Computed values

At the PET-OMat-S+D3(BJ) (machine-learned potential) level, ordered Mg₀.₅Zn₀.₅O (space group P4/mmm, No. 123) shows a volume of 9.7 Å³/atom.

At the PBE0@PBE level, CaLa₂SnO₆ (space group R3̄, No. 148) (at 3 GPa) shows a calculated smallest direct gap of 7.332 eV.